Calculated properties

Bi₂Mn₂Ba (space group P3̄m1, no. 164); r²SCAN; DOS effective mass of electrons mde 1.82 m_e; lightest principal electron mass 0.53 m_e; m*e along the heaviest axis 1.35 m_e; energy of the next band above the CBM at the same k-point, relative to the CBM 0.96 eV; DOS effective mass md* for holes 0.81 m_e; effective hole mass mh* along the direction of smallest mass 0.30 m_e